Sr2TiSnO6 [Fm-3m, cubic]; HSE06; calculated band gap 4.66 eV
Cs2HfI6 [Fm-3m, cubic], (110) plane strained biaxially by +3%, remaining dimensions unchanged; r²SCAN (remark: without LO-TO splitting); highest zone-center phonon frequency 149 cm⁻¹
SrCaFeNbO6 [F-43m]; WC; net magnetic moment 0.10 μB per atom
cubic BaZrO3 [Pm-3m, cubic], under uniaxial strain of -1.6% in the [110] direction; vdW-DF-cx (remark: doubtful); hole mass (harmonic mean over directions) 1.181 m_e